Computed values

deposition of solid Ru from gaseous RuO₄ and CH₃OH by RuO₄ + 4 CH₃OH → Ru + 4 HCHO + 4 H₂O, with all other species gaseous by CCSD(T) with measured sublimation enthalpies -> enthalpy change of the reaction at 298 K -4.15 eV